Calculations on Au7GeSi (space group P3m1) with PBE yield a volume of 18 Å³ per atom.

Calculations on PtMoS4 (platinum molybdenum sulfide) (space group P-6m2, no. 187) with PBE+D3(BJ) yield a volume of 18 Å³ per atom.